When a W atom (bonded to 6 C, and to 3 Ru of the surface) of intact adsorbed W(CO)6 on (0001) face of ruthenium with 25% of its hcp hollows filled by oxygen in a 2×2 superstructure (coverage 0.99 per nm²) is calculated with r²SCAN ΔSCF on r²SCAN+rVV10 geometries (remark: its lab check passed, but had no case like this; its calibration, in a metal, may not carry over; at best metastable, as a reacted form is lower; less sure for a transition metal in a compound), the W 4f7/2 core-electron binding energy (CEBE) from EF on a scale anchored to one measured line is 31.35 eV.
When Hf(NMe2)4 adsorbed on aminated monoclinic HfO2(001), with 3.8 bridging NH2 and 3.8 bridging OH per nm² (coverage 0.95 per nm², intact) is calculated with RPA+rSE@PBEsol//r²SCAN+rVV10 (remark: not checked against measurements; the surface is metastable, as it has a lower form; at best metastable, as a reacted form is lower in r2SCAN+rVV10), the adsorbate binding energy Eb (more negative = stronger binding) is -1.73 eV.
We ran ωB97M-V//r²SCAN+rVV10 on the ligand transfer F* + AlCl(CH3)2 → Cl* + AlF(CH3)2, which hands Cl to a top Hf atom (originally bonded to 6 F) on (100) facet of HfF4 (1.52 nm² cell) (remark: not checked against measurements) and found that its E_ads before reaction (negative = bound) is -1.82 eV, its energy change of reaction, separated reactants to products after desorption is 0.01 eV, its energy of reaction from the isolated reactants to the adsorbed products, without desorption is -1.80 eV and its product desorption energy is 1.81 eV.
When an interstitial W atom in bixbyite Dy2O3 is calculated with G0W0 from r²SCAN + r²SCAN relaxation energies (remark: a lower state may be missing; spin-orbit coupling matters here, and is left out; less sure for a partly filled d or f shell; an unsure finite-size correction; the host's gap may be too narrow; not converged with the cell's size; not checked against measurements), the (6+/5+) level relative to the valence band maximum is 1.62 eV.